Simulation summary

SOGGA run on Ga2In9Mg [P4/mmm] finished: density of states N(E) averaged over approximately EF ± 0.4 eV = 0.424 states/eV per atom